Calculated properties

crystal	space group	functional	result
tetragonal Tl2BaP4O12	I-4, no. 82	DFT (r2SCAN)	stiffness matrix element C11 48.5 GPa; stiffness matrix element C12 8.8 GPa; stiffness matrix element C13 18.2 GPa; stiffness matrix element C33 48.7 GPa; stiffness matrix element C44 7.0 GPa; stiffness matrix element C66 16.2 GPa
orthorhombic SrLa3Ru	Cmmm, no. 65	DFT (r2SCAN)	stiffness matrix element C44 14.0 GPa; stiffness matrix element C55 15.1 GPa; stiffness matrix element C66 11.3 GPa